ordered Ba<sub>0.375</sub>Sr<sub>0.625</sub>Pb<sub>2</sub> in #6 | PBEsol (remark: doubtful: the result may have an error that comes from the set-up or the analysis) | avg. 1NN shell distance (Pb site): 3.354 Å